Simulation summary

Task: estimate the r2SCAN+rVV10 result for rhombohedral Y8P3Te4Se (space group R-3m, No. 166).
Answer: wavelength (dip in reflectance) 570 nm and reflectance (dip in reflectance) 25 %